At the vdW-DF3-opt1 level, TiMoPt2Al4 [Pmm2] shows a mean density of states in a window of roughly ±0.4 eV centred on EF of 0.720 states/eV per atom. At the DFT-HSE06 level, a neutral W-on-Ge antisite in WRuGe2 [Fm-3m] (periodic cell with 32 atoms) shows a mean density of states in a window of roughly ±0.4 eV centred on EF of 0.785 states/eV per atom. According to r2SCAN+SOC, the neutral Zn vacancy in Mo2ZnO4 [P-1] (periodic cell with 42 atoms) has a mean density of states in a window of roughly ±0.4 eV centred on EF of 0.300 states/eV per atom. According to DFT (LDA), the neutral Zr vacancy (3-fold site) in Zr4CuC2N [R-3m] (periodic cell with 32 atoms) has a mean density of states in a window of roughly ±0.4 eV centred on EF of 0.497 states/eV per atom. According to DFT-PBEsol, a neutral Co-on-Ga antisite in Sc4Co3Ga [P4/mmm] (periodic cell with 32 atoms) has a mean density of states in a window of roughly ±0.4 eV centred on EF of 0.574 states/eV per atom, a spin polarization ratio near the Fermi energy of 8.35 %, a total spin magnetic moment of the cell of 3.058 Bohr magnetons and a maximum atom-resolved spin moment of 0.658 Bohr magnetons. At the DFT-PBEsol level, a substitutional Sn impurity at the As site in In7As2Sb5 [C2/m] (1-in-6 replacement) (remark: doubtful: it relaxed to a cell whose proportions differ from the given one's by over 8%) shows a mean density of states in a window of roughly ±0.4 eV centred on EF of 0.535 states/eV per atom. According to revTPSS, D03-ordered triiron aluminide has a mean density of states in a window of roughly ±0.4 eV centred on EF of 0.930 states/eV per atom, a spin polarization ratio near the Fermi energy of -37.10 % and a maximum atom-resolved spin moment of 2.340 Bohr magnetons. As measured, it has an ordered moment of 2.18 μB (DO3, for Fe, 300 K, Fe_II site, spin moment, corrected to perfect atomic order). At the DFT-PBEsol level, the neutral O vacancy (next to 2 Ru and 1 W) in RuWO5 [Amm2] (periodic cell with 28 atoms) shows a mean density of states in a window of roughly ±0.4 eV centred on EF of 0.280 states/eV per atom. According to DFT-HSE06, the neutral Al vacancy in Zr2Pd4ZnAl [P-3m1] (periodic cell with 72 atoms) has a mean density of states in a window of roughly ±0.4 eV centred on EF of 0.477 states/eV per atom. At the r2SCAN+SOC level, a substitutional Mg impurity at the Zn site (4-fold site) in ThZn4 [I4/mmm] (1-in-20 replacement) shows a mean density of states in a window of roughly ±0.4 eV centred on EF of 0.507 states/eV per atom. According to DFT-HSE06, Mg3RhAg2 [P4/mmm] has a mean density of states in a window of roughly ±0.4 eV centred on EF of 0.253 states/eV per atom. At the DFT (LDA) level, half-Heusler CaAuBi shows a mean density of states in a window of roughly ±0.4 eV centred on EF of 0.147 states/eV per atom.